We ran DFT (r2SCAN) on MgZrRhIn in F-43m and found that its cell parameter a is 6.599 Å.
When K substituting for Sr (next to 1 Br, 2 Cl and 3 P) in Sr4P2ClBr in P2/m (1 in 16) is calculated with DFT (r2SCAN), the cell parameter a is 7.736 Å, the b is 4.428 Å, the c-axis lattice parameter is 7.727 Å, the average nearest-neighbor distance at the 6-coordinate dopant site is 3.265 Å and the relative variation of the volume per atom is 0.451 %.